With r2SCAN, we obtain for Nb2PdPt6 in C2/m, No. 12 a formation enthalpy of -0.58 eV atom⁻¹.
Calculations on Ba6N3Se in P2_1/m, No. 11 with r2SCAN+rVV10 yield an average volume per atom of 31.9 A^3/atom.
Calculations on CoTeS in P3m1, No. 156 with r2SCAN+rVV10 yield an EFG tensor eigenvalue Vzz for S of 1.10 ×10²¹ V/m², a sulfur electric field gradient (EFG) asymmetry parameter of 0.00, a magnitude of CQ(S) of 1.85 MHz and a S NQR frequency ν_NQR (highest line) of 0.927 MHz.
Calculations on Fr2RbZrOF5 in I4mm, No. 107 with r2SCAN yield a formation enthalpy of -3.34 eV atom⁻¹.
With r2SCAN, we obtain for YNi6Ga6 in Immm, No. 71 a dNN(Ni–Ga) of 2.45 Å, a shortest Ni–Ni bond length of 2.48 Å, a shortest Ga–Ga bond length of 2.56 Å and a dNN(Y–Ga) of 2.81 Å.
With r2SCAN, we obtain for Sn-119 Moessbauer spectrometry of La2Pd2Sn in P4/mbm, No. 127 a chemical isomer shift of tin relative to SnO2 or CaSnO3 of 1.98 mm/s, a Sn quadrupole splitting of -0.58 mm/s, an EFG tensor eigenvalue Vzz for Sn of 7.02 ×10²¹ V/m² and a tin electric field gradient (EFG) asymmetry parameter of 0.00.
With r2SCAN+rVV10, we obtain for C12H14N2O6S in C2/c, No. 15 an electron effective mass m* of 3.90 m_e.
Calculations on C5H6N3Br in P-1 with r2SCAN+rVV10 shifted to the HSE06 gap yield a direct absorption onset at α = 1 μm⁻¹ of 3.81 eV, a calculated E_onset − Eg of 0.06 eV, a direct absorption onset at α = 10 μm⁻¹ of 3.98 eV, a direct absorption coefficient at 589 nm of 0.00 per μm and an ideal solar cell efficiency for a 0.5 μm thick absorber with direct absorption only of 0.2 %.